First-principles data

LAK on r2SCAN geometries predicts that an O atom (bonded to 3 In and 1 Zn; 3.12 Å from the defect) at interstitial H (charge -1; as a hydroxyl; nearest metals Zn at 2.5 Å, Zn at 2.6 Å, In at 2.7 Å, In at 2.7 Å and In at 2.8 Å) in a-In-Zn-O (cation ratio In:Zn = 5:1) (remark: such values missed their lab check; a learned potential made the glass; it may ionize in a larger cell; metals trap two of the electrons, and in HSE06 such forms are almost never as stable as charge +1) has an oxygen-17 quadrupolar coupling C_Q of 2.39 MHz.
RPBE predicts that a single W adatom on the Cu(111) surface whose outermost layer is one-quarter Cr (remark: not checked against measurements; functionals disagree on its spin; the added element's arrangement is assumed) has a hopping diffusion barrier E_hop along the lowest-barrier direction of 0.803 eV and an exchange diffusion barrier with a surface atom of 1.156 eV.
r2SCAN-D4/SMD//B3LYP-D4 with 12 explicit outer waters gives the exchange equilibrium [Hf(OH)6]^2- + C2H6O2 <=> [Hf(C2H5O2)(OH)5]^2- + H2O in aqueous medium (ligand, in any protonation state: ethylene glycol) (remark: not checked against measurements, and ωB97M-V/SMD's mean absolute error on binding constants is 2.5 log units; a structure keeps a stray imaginary mode) a log10 equilibrium constant (25 °C) of 1.7.
r2SCAN with semicore states gives a Zn atom (bonded to 4 O at 1.95 to 2.04 Å) in amorphous In-Ga-Zn oxide (In:Ga:Zn = 2:1:3) (defect-free, quenched sample 4) (remark: such values missed their lab check; a learned potential made the glass) a nuclear quadrupole coupling constant C_Q of ⁶⁷Zn of -13.0 MHz.
RPBE//r2SCAN+rVV10 predicts that the etch step (*Si)2(*SiH)SiF + HF(g) + H2O(g) → (*Si)(*SiH)SiF2 + *SiH + H2O(g) (HF breaking the Si-Si back bond, with H2O as the proton's relay; doped with P; P in place of a subsurface Si, two bonds from the site) on Si(100)-(2×1):H with one H per dimer atom (cell area 1.18 nm²) (remark: not checked against measurements; a better way to the gas may need less; for very heavy doping, and the dopant's effect is uncertain by about 0.1 eV) has an energy required to desorb the volatile reaction product of 0.00 eV.
HSE06 ΔSCF on r2SCAN+rVV10 geometries gives a surface Zr atom (bonded to 6 O and H; 1.4 Å below the adsorbate-free surface's top heavy atom) beside intact adsorbed SiH2(NHtBu)2 on pristine (-111) facet of m-ZrO2 (adsorbate coverage of 0.75 per nm²) (remark: its lab check passed, but had no case like this; less sure for a transition metal in a compound) a Zr 3d5/2 binding energy shift relative to the substrate peak of 0.01 eV.
DD-PBE0 gives interstitial H in amorphous In-Ge oxide (In:Ge = 5:1) (155-atom sample no. 3) (remark: a learned potential made the glass; not checked against measurements) a charge transition level ε(+1/-1) below the CBM using the lowest-energy site of each charge state (-1 state restricted to the hydride) of -0.78 eV and a (+1/-1) charge transition level below the conduction band minimum, between the most stable site of each charge state of -0.37 eV.
r²SCAN gives an O atom (bonded to 3 Ga; 2.52 Å from the defect) at an O vacancy holding one H (charge +1; as H on metal; the missing O was bonded to 2 In and 1 Ga; nearest metals Ga at 1.7 Å, In at 2.2 Å, In at 2.3 Å, Ga at 3.0 Å and Zn at 3.1 Å) in low-density a-InGaZnO4 model with ρ = 4.75 g·cm⁻³ (remark: not checked against measurements; a learned potential made the glass; without the cell's charged background, about 0.2 eV higher per unit of positive charge; with the core hole its sign may differ) an initial-state chemical shift of the O 1s binding energy from its mean in the defect-free film of 0.31 eV and a change in the atom's initial-state O 1s binding energy on introducing the defect of -0.44 eV.
PBEsol predicts that the band of the Hf-N stretch of N bonded to two C and Hf (mixed with the N-C stretch of CH3 bonded to N; the lower in wavenumber of 2 such; one mode per cell) at the reacting site before the step O-H* + (O)2Hf(NEtMe)2* → (O)3Hf(NEtMe)* + HNEtMe (earlier: Hf(NEtMe)4 binds at O-H and loses NEtMe as HNEtMe, then the grafted group loses NEtMe as HNEtMe to another O-H) on amorphous SiO2 surface with 4.1 OH groups per nm² (1.5 nm² surface cell) (remark: not checked against measurements; one small patch, and a learned potential made the glass; rough, from few k-points) has an infrared intensity per cell, sum of the two in-plane polarizations of 0.1 km/mol.
HSE06 on r2SCAN geometries predicts that an interstitial Ni atom in amorphous hydrogenated silicon carbonitride, a-SiCN:H, containing 21 at.% H (q = +2, E_F = E_g/2 above the VBM, average of the lowest-energy sites of all cells) (remark: not checked against measurements; the glass is a bond-switching model; the guest binds to a flaw of the glass in some cells; the glass settled further in some cells) has a solution energy relative to a free Ni atom of -1.74 eV.
HSE06-D3(BJ)//r2SCAN+rVV10 predicts that the ligand transfer F* + Zn(CH3)2 → CH3* + ZnF(CH3), which hands CH3 to a top Al atom (originally bonded to 2 O and 2 F) on fluorinated α-Al2O3(0001), with 10.2 F per nm² (1.37 nm² cell) (remark: r2SCAN+rVV10 missed its lab check on barriers; a more strongly bound state lies off this path; the starting site has a lower form) has a largest cumulative energy rise from any state to a later one on the reaction and desorption pathway of 1.16 eV.
r²SCAN predicts that Ge on Si's site next to a vacancy of N in beta-Si3N4 [P63/m] (in its lowest form at each charge) (remark: the supercell may bias an open shell's anisotropy; not checked against measurements) has a lowest eigenvalue of the elastic dipole tensor in charge state 0 (positive for lattice expansion) of -5.7 eV, an intermediate principal elastic dipole component, charge 0 (sign convention: positive = expansive) of 2.0 eV and a P_1 in the 0 charge state (elastic dipole principal values ordered P_1 ≥ P_2 ≥ P_3, positive for dilatation of the crystal) of 10.2 eV.
r2SCAN+rVV10 predicts that one He atom in amorphous SiOₓ with x = 1.5 (modelled as Si44O66) (at one cell's bottleneck, in a ring of 7 Si and 5 O atoms, centred 2.28 Å from the nearest atom of the undisturbed glass, closest contact He to O 2.38 Å, at the transition state) (remark: the glass is a bond-switching model) has a harmonic vibrational frequency of the guest's highest mode with the glass atoms frozen of 410 1/cm and a 2nd highest harmonic normal-mode frequency of the gas species with the glass network fixed of 250 1/cm.
r²SCAN predicts that a Ga atom (bonded to 4 O; 2.99 Å from the defect) at interstitial H (charge -1; as H on metal; nearest metals Zn at 1.7 Å, In at 2.0 Å, Ga at 3.0 Å, In at 3.3 Å and Zn at 3.4 Å) in amorphous In-Ga-Zn oxide (In:Ga:Zn = 3:2:1) (remark: such values missed their lab check; a learned potential made the glass; usually not the lowest form at this charge; includes a lasting rearrangement of the glass) has a nuclear quadrupole coupling constant C_Q of ⁷¹Ga of 27.1 MHz and a quadrupolar asymmetry parameter η_Q of 0.79.
rev-vdW-DF2 predicts that the reaction Zr(N(CH3)2)3(Cp)* → Zr(N(CH3)2)2(Cp)* + N(CH3)2* on Al-terminated D023-ZrAl3(110) (remark: this method missed its lab check) has a reaction barrier measured from the adsorbed reactant of 0.16 eV and an apparent activation energy relative to the gas-phase reactant of -1.47 eV.
PBEsol gives the band of the Ga-O stretch of OH bonded to Ga (mixed with the torsion of OH bonded to Ga; 10 modes per cell) on GaN(0001) with 0.75 ML OH and 0.25 ML H2O on the top-layer Ga atoms (1.0 nm² surface cell) (remark: not checked against measurements; the slab has an unscreened polarization field; another conformer than in r2SCAN+rVV10; rough, from few k-points) an infrared intensity per cell, sum of the two in-plane polarizations of 740 km/mol.